Computed values

formula & symmetry & theory & remark & ΔH$_f$ [eV atom⁻¹] \\
\hline
orthorhombic perovskite LaGaO$_3$ & - & SevenNet-l3i5 (machine-learned potential) & - & -2.68 \\
NbTa$_2$Mo & Fm$\bar{3}$m & rSCAN & - & -0.08 \\
Ga$_2$Al$_2$As$_3$Bi & Fmm2 & WC & - & -0.25 \\
Pt$_8$Sn & I4/mmm & PET-OMat-S (machine-learned potential) & - & -0.16 \\
NbOsP & F$\bar{4}$3m & GGA-PBEsol & - & -0.40 \\
TiMo$_2$Pt & Ama2 & r²SCAN & - & -0.38 \\
LaRuCuB2 & I-4m2 & r²SCAN+rVV10 & - & -0.30 \\
ZnPd3Cu4 & Im-3m & HSE & - & -0.25 \\
TiTaC$_2$ & R3m & RPA@r²SCAN & - & -0.63 \\
Ta$_2$CO & P$\bar{3}$m1 & GGA-PBEsol & - & -0.93 \\
TaVWRu & P4mm & HSE & - & -0.35 \\
ordered Hf$_{0.5}$Ti$_{0.5}$N & P$\bar{3}$m1 & HSE & doubtful: it includes the strain energy of another functional's geometry & -1.69 \\
TaGeSi & F222 & GGA-PBEsol & - & -0.39 \\
CaLuRh$_2$ & P4/mmm & r²SCAN+SOC & doubtful: it includes the strain energy of another functional's geometry & -0.70 \\
Ni$_2$SnIn & P4/mmm & r²SCAN & - & -0.03 \\
Pt$_3$S$_2$Se$_2$Te$_2$ & P3m1 & BEEF-vdW & - & -0.30 \\
MoAl & Cmmm & rSCAN & doubtful: it includes the strain energy of another functional's geometry & -0.16 \\
NbNi$_2$Zn & P4/mmm & SCAN & - & -0.21 \\
Mn$_6$InGaC$_2$ & Fm$\bar{3}$m & HSE & - & -0.03 \\
Ba$_4$Hg$_2$BiAsSb$_2$ & Pm & r²SCAN+rVV10+SOC & doubtful: it includes the strain energy of another functional's geometry & -0.98 \\
ZrTaTi2 & Fm-3m & TM & - & 0.14 \\
LaNaSeTe & R$\bar{3}$m & SevenNet-l3i5 (machine-learned potential) & - & -1.54 \\
BSi$_2$As & I$\bar{4}$2d & GGA-PBEsol & - & -0.06 \\
Sn$_5$Si & P$\bar{6}$2m & HSE & - & 0.35 \\